First-principles data

We ran EV93 on ZnHfN2 (I-42d) and found that its calculated band gap is 2.50 eV. We ran DFT-PBEsol on TaRuCoGa (F-43m) and found that its elastic Debye temperature θ_D is 336.4 K. We ran DFT (LDA) on Ti6Al3C2N (P6322) and found that its density of states within about 0.4 eV of the Fermi energy is 0.418 states/eV per atom. When a Sn_Ga center (4-fold site) in Sr₂Pt₄Ga₃Bi (C222) (sublattice concentration 1/9) is calculated with OFR2, the density of states within about 0.4 eV of the Fermi energy is 0.426 states/eV per atom. We ran r2SCAN+D3(BJ)+SOC on the (100) HgP₂ surface (Pna2₁) (film thickness 9.8 Å) (remark: doubtful: it includes the strain energy of another functional's geometry) and found that its surface energy per unit area is 0.54 J/m². When the (112̄0) UCuGa surface (P6₃/mmc) (film thickness 9.1 Å) is calculated with DFT-PBEsol, the electron work function is 3.94 eV. When Cd substituting for In (12-fold site) in YAgIn5 (P4/mmm) (1 in 20) is calculated with DFT-PBEsol, the energy of substitution is -0.08 eV. We ran WC on the (112̄0) CoCuSn₄ surface (R3̄m) (film thickness 8.8 Å) (remark: doubtful) and found that its density of states within about 0.2 eV of the Fermi energy is 0.419 states/eV per atom. When the (100) surface of NiSi (Pmmn) (7.4 Å film) is calculated with MACE-MPA-0 (machine-learned potential) (remark: doubtful), the surface energy per unit area is 1.67 J/m². When a Sb_Sn center in ZrSnS₂Se₂ (P3̄m1) (sublattice concentration 1/4) is calculated with r2SCAN+rVV10 (remark: doubtful: the moment doesn't fit the electron count, so bands are partly filled on this k-mesh), the total spin moment per cell is 0.556 Bohr magnetons and the highest spin magnetic moment among all atomic sites is 0.090 Bohr magnetons. We ran HSE03 on the (001) ZrTaSi surface (I4/mmm) (film thickness 14.6 Å) (remark: doubtful: it includes the strain energy of another functional's geometry) and found that its surface energy per unit area is 1.91 J/m². We ran WC on the (101) NbAu₂Zn₃ surface (P4/mmm) (film thickness 8.3 Å) and found that its electron work function is 4.63 eV. We ran TM on an Au_Mg center (4-fold site) in β′-Mg₉Si₅ (sublattice concentration 1/18) and found that its density of states within about 0.4 eV of the Fermi energy is 0.222 states/eV per atom. When Hf₂Zr₂Nb₃N₇ (C2/m) is calculated with DFT-r2SCAN, the formation energy per atom is -1.59 eV per atom. We ran DFT-PBEsol on a V_Sc× center in SrSc₂In₃ (P4/mmm) (supercell size: 24 atoms, reference: pure elements) and found that its E_f is 1.16 eV. When a Nᵢ× center in IrCo₂Al₄ (R3̄m) (supercell size: 28 atoms, reference: pure elements) is calculated with optB88-vdW (remark: doubtful: it includes the strain energy of another functional's geometry), the E_f is 0.45 eV. When Sr8SiGe3O16 (P1) is calculated with sX-LDA (remark: doubtful: it includes the strain energy of another functional's geometry), the formation energy referenced to the P21/c phases of Sr₂SiO₄ and Sr₂GeO₄ is 3.065 meV atom⁻¹. When the (010) surface of InAl2As3 (Cc) (6.2 Å film) is calculated with DFT-HSE06, the calculated minimum direct band gap is 1.197 eV. We ran DFT-r2SCAN on a Sb_Cd× center (6-fold site) in Cd₂InSbO₆ (R3) (supercell size: 30 atoms) and found that its calculated width of the largest electronic gap close to E_F is 0.983 eV and its calculated HOMO-LUMO gap is 0.000 eV. When the (10-11) surface of Sn3As2S6 (P-3) (4.4 Å film) is calculated with DFT-r2SCAN, the valence band maximum below the vacuum level is 4.65 eV. When Ag₆AsPS₆ (R3) is calculated with DFT-PBEsol, the formation energy per atom is -0.10 eV per atom. We ran MACE-MPA-0 (machine-learned potential) on WRu₅Si₄ (P4/mmm) and found that its formation energy per atom is -0.53 eV per atom. When the (100) AgPbSeF surface (P4/nmm) (film thickness 12.3 Å) is calculated with r2SCAN+SOC, the conduction band minimum below the vacuum level is 3.49 eV. When FeNi₅Pt₈In₂ (Fmmm) is calculated with DFT-r2SCAN, the average distance from Ni to its 12 nearest neighbors is 2.715 Å. We ran TPSS on a Mg_Pb center in pyrite-type lead(IV) oxide (25% Mg-doped) and found that its calculated HOMO-LUMO gap is 0.000 eV. When an Al_Ag× center (next to 6 Ag, 1 Al and 7 Mg) in Mg₅Ag₆Al (C2/m) (supercell size: 24 atoms) is calculated with DFT-HSE06, the density of states within about 0.4 eV of the Fermi energy is 0.236 states/eV per atom. We ran DFT-PBEsol on an In_Nb center in NbRh (P4/mmm) (6.25% In-doped) and found that its density of states within about 0.4 eV of the Fermi energy is 0.815 states/eV per atom. We ran DFT-HSE06 on K2Y2Si2SeS7 (P1) and found that its mean atomic volume is 25.5 A^3/atom. We ran DFT-r2SCAN on a Sc_Ta center in trirutile-type nickel tantalate (sublattice concentration 1/8) and found that its energy of substitution is 2.18 eV. When NaMgIrH6 (F-43m) is calculated with WC, the calculated width of the largest electronic gap close to E_F is 3.381 eV and the calculated HOMO-LUMO gap is 3.381 eV. When Hf₃ZrNi₆ (Cm) is calculated with DFT (LDA), the calculated band gap is 0.00 eV. We ran SevenNet-0 (machine-learned potential) on the (110) surface of HfNbMn2 (Fm-3m) (6.5 Å film) and found that its surface energy per unit area is 2.49 J/m².